{"compound": "CH₂NH₂* → CH₂NH* + H* step on the Si-terminated PtSi(011) slab (axes b < a < c)", "method": "harmonic transition-state theory on rev-vdW-DF2", "remark": "this method missed its lab check on barriers", "log10 k_fwd (s⁻¹) at 200 °C": 4.8, "log10 k_fwd (s⁻¹) at 300 °C": 6.2, "log10 k_fwd (s⁻¹) at 400 °C": 7.2, "log10 of the reverse rate coefficient in s⁻¹ per surface site at 300 °C, for unit coverages of the reacting species": 0.9}
{"compound": "transfer of one acetylacetonate ligand from adsorbed Ru(acac)3 to the Ru(101̄1) surface to leave adsorbed Ru(acac)2", "system": "acac: acetylacetonate", "method": "harmonic transition-state theory on RPBE//rev-vdW-DF2", "remark": "close to its periodic image, so may depend on the cell's size", "log10 k_fwd (s⁻¹) at 200 °C": 10.1, "log10 k_fwd (s⁻¹) at 300 °C": 10.7, "log10 k_fwd (s⁻¹) at 400 °C": 11.1}
{"compound": "the reaction HCO* → CO* + H* on Si-terminated tetragonal MoSi2(112)", "method": "harmonic transition-state theory on rev-vdW-DF2", "remark": "this method missed its lab check on barriers", "log10 k_fwd (s⁻¹) at 200 °C": 3.6, "log10 k_fwd (s⁻¹) at 300 °C": 5.6, "log10 k_fwd (s⁻¹) at 400 °C": 6.9, "log10 of the reverse rate coefficient in s⁻¹ per surface site at 300 °C, for unit coverages of the reacting species": 5.2}
{"compound": "cyclo[C(CHC)CHCHCHCH]_ad → CHCHCHCHCCHC_ad on the (111) surface of Ir", "method": "harmonic transition-state theory on rev-vdW-DF2", "remark": "this method missed its lab check on barriers", "log10 k_fwd (s⁻¹) at 200 °C": 0.5, "log10 k_fwd (s⁻¹) at 300 °C": 2.7, "log10 k_fwd (s⁻¹) at 400 °C": 4.3, "log₁₀ of the backward rate constant kb (s⁻¹) at 300 °C": 2.8}
{"compound": "surface reaction NHN_ads → N₂_ads + H_ads on single-crystal Mo(110)", "method": "harmonic transition-state theory on r2SCAN+rVV10//rev-vdW-DF2", "remark": "the same calculation in rev-vdW-DF2 missed its lab check on barriers", "log10 k_fwd (s⁻¹) at 200 °C": 2.0, "log10 k_fwd (s⁻¹) at 300 °C": 4.0, "log10 k_fwd (s⁻¹) at 400 °C": 5.4, "log10 of the reverse rate coefficient in s⁻¹ per surface site at 300 °C, for unit coverages of the reacting species": -1.5}
{"compound": "(CH₃)₂NNH₂* dissociation to CH₃N(CH₃)NH* + H* on the TiN(100) surface exposing both N and Ti", "method": "harmonic transition-state theory on r2SCAN+rVV10//rev-vdW-DF2", "remark": "the same calculation in rev-vdW-DF2 missed its lab check on barriers", "log10 k_fwd (s⁻¹) at 200 °C": 6.8, "log10 k_fwd (s⁻¹) at 300 °C": 7.8, "log10 k_fwd (s⁻¹) at 400 °C": 8.5, "log10 of the reverse rate coefficient in s⁻¹ per surface site at 300 °C, for unit coverages of the reacting species": 6.5, "log10 of the reactive sticking coefficient at 300 °C": -0.1}
{"compound": "the reaction CH3O* → CH3* + O* on Si-terminated tetragonal WSi2(112)", "method": "harmonic transition-state theory on r2SCAN+rVV10//rev-vdW-DF2", "remark": "the same calculation in rev-vdW-DF2 missed its lab check on barriers; the surface itself rearranges", "log10 k_fwd (s⁻¹) at 200 °C": -6.3, "log10 k_fwd (s⁻¹) at 300 °C": -2.8, "log10 k_fwd (s⁻¹) at 400 °C": -0.3, "log10 of the reverse rate coefficient in s⁻¹ per surface site at 300 °C, for unit coverages of the reacting species": -13.2}
{"compound": "reaction cyclo[C(CHC)CCHCHCH]* → cyclo[CCCHCHCH]* + CHC* on Al-terminated RuAl(100)", "method": "harmonic transition-state theory on optB88-vdW//rev-vdW-DF2", "remark": "the same calculation in rev-vdW-DF2 missed its lab check on barriers", "log10 k_fwd (s⁻¹) at 200 °C": -0.7, "log10 k_fwd (s⁻¹) at 300 °C": 1.8, "log10 k_fwd (s⁻¹) at 400 °C": 3.5, "log10 of the reverse rate coefficient in s⁻¹ per surface site at 300 °C, for unit coverages of the reacting species": 2.0}
{"compound": "dissociation step HCl(a) → Cl(a) + H(a) on the C49-TiSi₂(021) slab terminated by Si (bulk cell a < c < b)", "method": "harmonic transition-state theory on r2SCAN+rVV10//rev-vdW-DF2", "remark": "the same calculation in rev-vdW-DF2 missed its lab check on barriers", "log10 k_fwd (s⁻¹) at 200 °C": 11.7, "log10 k_fwd (s⁻¹) at 300 °C": 11.7, "log10 k_fwd (s⁻¹) at 400 °C": 11.7, "log10 of the reverse rate coefficient in s⁻¹ per surface site at 300 °C, for unit coverages of the reacting species": -3.1, "log10 of the reactive sticking coefficient at 300 °C": -0.6}
{"compound": "the reaction SiHCl3* → SiCl3* + H* on Si-terminated NiSi2(111)", "method": "harmonic transition-state theory on RPBE//rev-vdW-DF2", "remark": "the reactant is unbound in this method, so this means little", "log10 k_fwd (s⁻¹) at 200 °C": 5.8, "log10 k_fwd (s⁻¹) at 300 °C": 6.9, "log10 k_fwd (s⁻¹) at 400 °C": 7.7}
{"compound": "the reaction TiBr4* + AlCl2* → AlBrCl2* + TiBr3* on Al-terminated Al3Ti(110)", "method": "harmonic transition-state theory on rev-vdW-DF2", "remark": "this method missed its lab check on barriers; the program warned about an electronic state", "log10 of the forward rate constant in s⁻¹ at 200 °C, per site at unit coverages": 9.7, "log10 of the forward rate constant in s⁻¹ at 300 °C, per site at unit coverages": 10.1, "log10 of the forward rate constant in s⁻¹ at 400 °C, per site at unit coverages": 10.5, "log10 of the reverse rate coefficient in s⁻¹ per surface site at 300 °C, for unit coverages of the reacting species": 10.4}
{"compound": "ScHI₂* + H* → ScI₂* + H₂* on Al₃Sc(111) (Al/Sc termination)", "method": "harmonic transition-state theory on optB88-vdW//rev-vdW-DF2", "remark": "the same calculation in rev-vdW-DF2 missed its lab check on barriers; the saddle is only one stage's, and another may be higher; DFT didn't follow the whole path", "log10 of the forward rate constant in s⁻¹ at 200 °C, per site at unit coverages": 4.5, "log10 of the forward rate constant in s⁻¹ at 300 °C, per site at unit coverages": 6.1, "log10 of the forward rate constant in s⁻¹ at 400 °C, per site at unit coverages": 7.2, "log10 of the reverse rate coefficient in s⁻¹ per surface site at 300 °C, for unit coverages of the reacting species": 10.5}
{"compound": "splitting of CH₂CH* into co-products CH₂* and CH* on the (111) face of rhodium", "method": "harmonic transition-state theory on rev-vdW-DF2", "remark": "this method missed its lab check on barriers", "log10 k_fwd (s⁻¹) at 200 °C": 4.1, "log10 k_fwd (s⁻¹) at 300 °C": 5.7, "log10 k_fwd (s⁻¹) at 400 °C": 6.8, "log10 of the reverse rate coefficient in s⁻¹ per surface site at 300 °C, for unit coverages of the reacting species": 2.4}
{"compound": "reaction Ni(iPr-amd)2* → Ni(CH3CH(CH3)NC(CH2)NCH(CH3)CH3)(iPr-amd)* + H* on Ni/Si-terminated NiSi(111) precovered with 2.6 H per nm²", "system": "1.54 nm² cell, iPr-amd: N,N'-diisopropylacetamidinate", "method": "harmonic transition-state theory on r2SCAN+rVV10//rev-vdW-DF2", "remark": "the same calculation in rev-vdW-DF2 missed its lab check on clean surfaces' barriers; the surface itself rearranges; the layer rearranges into a higher form than its reference, and a lower one may exist; may be too fast, as any rise to the separated fragments isn't counted", "log10 k_fwd (s⁻¹) at 200 °C": 2.5, "log10 k_fwd (s⁻¹) at 300 °C": 4.3, "log10 k_fwd (s⁻¹) at 400 °C": 5.6}
{"compound": "surface reaction CFCOH_ads → CFCO_ads + H_ads on single-crystal Cu(111)", "method": "harmonic transition-state theory on RPBE//rev-vdW-DF2", "log10 k_fwd (s⁻¹) at 200 °C": -0.4, "log10 k_fwd (s⁻¹) at 300 °C": 2.1, "log10 k_fwd (s⁻¹) at 400 °C": 3.8, "log10 of the reverse rate coefficient in s⁻¹ per surface site at 300 °C, for unit coverages of the reacting species": 3.8, "log10 of the reactive sticking coefficient at 300 °C": -0.5}
{"compound": "elementary step SiH₂Cl* → SiH₂* + Cl* on the Si-terminated (210) surface of TiSi (cell with b < c < a)", "method": "harmonic transition-state theory on rev-vdW-DF2", "remark": "this method missed its lab check on barriers", "log10 k_fwd (s⁻¹) at 200 °C": 12.2, "log10 k_fwd (s⁻¹) at 300 °C": 12.3, "log10 k_fwd (s⁻¹) at 400 °C": 12.4, "log10 of the reverse rate coefficient in s⁻¹ per surface site at 300 °C, for unit coverages of the reacting species": 10.7}
{"compound": "surface reaction SiH₃N(CH₃)₂_ads → SiH₂N(CH₃)₂_ads + H_ads on single-crystal W(110)", "method": "harmonic transition-state theory on optB88-vdW//rev-vdW-DF2", "remark": "the same calculation in rev-vdW-DF2 missed its lab check on barriers; it probably has a faster way to split", "log10 k_fwd (s⁻¹) at 200 °C": 12.5, "log10 k_fwd (s⁻¹) at 300 °C": 12.6, "log10 k_fwd (s⁻¹) at 400 °C": 12.7, "log10 of the reverse rate coefficient in s⁻¹ per surface site at 300 °C, for unit coverages of the reacting species": 10.1, "log10 of the reactive sticking coefficient at 300 °C": 0.0}
{"compound": "the reaction CuCl* → Cu* + Cl* on Al-terminated θ-CuAl2(001) precovered with 4.1 CH3 per nm²", "system": "1.46 nm² cell", "method": "harmonic transition-state theory on rev-vdW-DF2", "remark": "this method missed its lab check on clean surfaces' barriers; the surface itself rearranges; an adsorbed state may be short-lived; it may split as it lands; no saddle, as the path falls straight to the products", "log10 k_fwd (s⁻¹) at 200 °C": 12.0, "log10 k_fwd (s⁻¹) at 300 °C": 12.1, "log10 k_fwd (s⁻¹) at 400 °C": 12.1}
{"compound": "SiH₂F₂* dissociation to SiHF₂* + H* on the CoSi(100) surface exposing both Co and Si", "method": "harmonic transition-state theory on optB88-vdW//rev-vdW-DF2", "remark": "the same calculation in rev-vdW-DF2 missed its lab check on barriers; it probably has a faster way to split", "log10 k_fwd (s⁻¹) at 200 °C": 10.1, "log10 k_fwd (s⁻¹) at 300 °C": 10.6, "log10 k_fwd (s⁻¹) at 400 °C": 10.9, "log10 of the reverse rate coefficient in s⁻¹ per surface site at 300 °C, for unit coverages of the reacting species": 10.3, "log10 of the reactive sticking coefficient at 300 °C": 0.0}
{"compound": "splitting of CH₃C(CH)N* into co-products CH₃CN* and CH* on the (111) face of nickel", "method": "harmonic transition-state theory on RPBE//rev-vdW-DF2", "log10 k_fwd (s⁻¹) at 200 °C": 3.8, "log10 k_fwd (s⁻¹) at 300 °C": 5.5, "log10 k_fwd (s⁻¹) at 400 °C": 6.7, "log10 of the reverse rate coefficient in s⁻¹ per surface site at 300 °C, for unit coverages of the reacting species": 3.7}
{"compound": "Al(CH₂CHCH₂)(C₂H₅)* → Al(C₂H₅)* + CH₂CHCH₂* on Al/Ni-terminated NiAl(110)", "method": "harmonic transition-state theory on RPBE//rev-vdW-DF2", "remark": "no saddle was found on the path", "log10 k_fwd (s⁻¹) at 200 °C": 7.9, "log10 k_fwd (s⁻¹) at 300 °C": 8.8, "log10 k_fwd (s⁻¹) at 400 °C": 9.4, "log10 of the reverse rate coefficient in s⁻¹ per surface site at 300 °C, for unit coverages of the reacting species": 9.4}
{"compound": "Al(CH₃CH(CH₂)CH₃)F₂* → Al(CH₃CH(CH₂)CH₃)F* + F* on the Al/Co-terminated CoAl(110) surface", "method": "harmonic transition-state theory on RPBE//rev-vdW-DF2", "log10 k_fwd (s⁻¹) at 200 °C": 7.0, "log10 k_fwd (s⁻¹) at 300 °C": 8.1, "log10 k_fwd (s⁻¹) at 400 °C": 8.9, "log10 of the reverse rate coefficient in s⁻¹ per surface site at 300 °C, for unit coverages of the reacting species": 11.5, "log10 of the reactive sticking coefficient at 300 °C": -4.0}
{"compound": "the reaction MoO(NH)Cl4* → MoOCl4* + NH* on Mo/N-terminated β-Mo2N(001)", "method": "harmonic transition-state theory on r2SCAN+rVV10//rev-vdW-DF2", "remark": "the same calculation in rev-vdW-DF2 missed its lab check on barriers", "log10 k_fwd (s⁻¹) at 200 °C": 7.8, "log10 k_fwd (s⁻¹) at 300 °C": 8.6, "log10 k_fwd (s⁻¹) at 400 °C": 9.2, "log10 of the reverse rate coefficient in s⁻¹ per surface site at 300 °C, for unit coverages of the reacting species": -10.6}
{"compound": "the reaction CoCl* → Co* + Cl* on Si-terminated CoSi2(111)", "method": "harmonic transition-state theory on RPBE//rev-vdW-DF2", "log10 k_fwd (s⁻¹) at 200 °C": 7.2, "log10 k_fwd (s⁻¹) at 300 °C": 8.2, "log10 k_fwd (s⁻¹) at 400 °C": 8.8, "log10 of the reverse rate coefficient in s⁻¹ per surface site at 300 °C, for unit coverages of the reacting species": 8.5}